First-principles data

Compound	Symmetry	Method	Remark	Pockels coefficient (r42) [pm/V]	Pockels coefficient (r51) [pm/V]
InAl2N3	Cc	r2SCAN	signs depend on the cell's orientation	0.20	0.19